DFT results

The reaction O-Al(acac)2* + H2O + H2O → O-Al(OH)(acac)* + Hacac + H2O (co-reactant's ligand exchange; following O-H* + Al(acac)3 → O-Al(acac)2* + Hacac; the grafted Al is bonded to one O of the surface) on α-cristobalite SiO2(101) with 4.9 single silanols per nm² (1.63 nm² cell) was studied in rev-vdW-DF2//r2SCAN+rVV10 (remark: r2SCAN+rVV10 missed its lab check on barriers; no saddle was found), where its activation energy from the adsorbed state equals 1.80 eV and its largest energy rise from any state to any later state along the reaction coordinate, including product desorption equals 1.80 eV.
Within r2SCAN+rVV10, the etch step (*Si)3SiBr + NH3(g) → (*Si)3Si(NH2) + HBr(g) (NH3 replacing Br) on Si(111):Br (1 Br per top Si) (simulation box with 1.15 nm² in-plane area) (remark: this method missed its lab check on barriers) is found to have an activation energy from the adsorbed state of 1.49 eV, a transition-state energy relative to the separated reactants of 1.33 eV, a reverse activation energy relative to the adsorbed products of 1.26 eV and an overall activation barrier including desorption (largest uphill energy difference from any state to a later one) of 1.49 eV.
Within HSE06-D3(BJ)//r2SCAN+rVV10, the reaction Ge-H* + InMe3 → Ge-InMe2* + CH4 (ligand exchange on a hydrogen-ended surface) on Ge(111), with one H on each top Ge atom (1.25 nm² cell) (remark: not checked against measurements) is found to have an activation energy from the adsorbed state of 0.96 eV, a transition-state energy relative to the separated reactants of 0.38 eV, a reverse activation energy from the adsorbed products of 2.16 eV and an overall barrier height, largest energy difference between any state and a later, higher one, counting desorption of 0.96 eV.